First-principles data

formula & space group & experiment & method & remark & magnetic moment [μB per atom] \\
\hline
AsGaS4Zn4 & I-4, no. 82 & - & r2SCAN & - & 0.00 \\
HgSiTe$_4$Tl$_2$ & I-42m, #121 & - & HSEsol & - & 0.00 \\
RbPdAuCl4 & P21/m & - & r2SCAN & - & 0.00 \\
AgF$_3$Rb & Pm-3m, #221 & - & r2SCAN & - & 0.00 \\
Br$_2$Pb$_4$S$_3$ & Cmcm, #63 & - & r²SCAN+rVV10 & - & 0.00 \\
G-phase Al$_{16}$Ni$_7$Ti$_6$ & - & - & r2SCAN & - & 0.00 \\
AlTa$_2$V$_3$ & P6$_3$/mmc, #194 & - & r2SCAN & - & 0.00 \\
Cl$_7$MoRe & P2$_1$/c, #14 & - & r²SCAN+U+rVV10 & - & 0.00 \\
O$_6$RuSbSr & P312, #149 & - & r2SCAN & - & 0.00 \\
double perovskite Ca$_2$FeO$_6$Re & - & saturation moment per atom = 0.24 μB (double perovskite) & r²SCAN+U & - & 0.30 \\
Mo$_3$Te$_4$ & R-3, #148 & - & r2SCAN & - & 0.00 \\
AgLiO$_2$ & C2/m, #12 & - & r2SCAN & - & 0.00 \\
F$_2$OS & P2$_1$, #4 & - & r²SCAN+rVV10 & - & 0.00 \\
KMnO2 & Cm, no. 8 & - & r²SCAN+U+rVV10 & - & 0.00 \\
BrLiO$_6$Sr$_2$ & Fm-3m, #225 & - & r2SCAN & - & 0.00 \\
Cs$_2$FeO$_5$V & Imma, #74 & - & r2SCAN & - & 0.00 \\
CoKN & P6$_3$/mmc, #194 & - & r2SCAN & - & 0.00 \\
HO$_2$Y & R3, #146 & - & PBE & - & 0.00 \\
RhSnZr & Pnma, #62 & - & r2SCAN & - & 0.00 \\
F$_7$NbSr & P2$_1$/m, #11 & - & r2SCAN & - & 0.00 \\
IrNa$_2$O$_6$Ru & R3, #146 & - & r²SCAN+rVV10 & the magnetic order is undecided & 0.00 \\
H$_6$Mg$_2$Ti & Immm, #71 & - & r2SCAN & - & 0.00 \\
C$_2$NbW & Pnma, #62 & - & PBE & - & 0.00 \\
Li$_6$S$_2$Te & Immm, #71 & - & PBE & - & 0.00 \\
Co2MnO4 & Fd-3m & saturation moment per atom = 0.014 μB (spinel, 0 K, approximate) & r²SCAN+U & - & 0.00 \\
Eu2P2O7 & C2/m & - & r²SCAN+rVV10 & - & 1.27 \\
K2Hg2PtCl8 & C2/m & - & r²SCAN+rVV10 & - & 0.00 \\
FeMn$_2$Sn$_3$ & Cmmm, #65 & - & r2SCAN & - & 0.00 \\
Mn2FeNi & P4/mmm & - & r2SCAN & - & 2.76 \\
Mg$_2$O$_4$Pt & Pbam, #55 & - & r2SCAN & - & 0.00 \\
CuSb$_6$Th$_3$ & P4/nmm, #129 & - & r2SCAN & - & 0.00 \\
Se$_3$TaTl & P6$_3$mc, #186 & - & HSEsol & - & 0.00 \\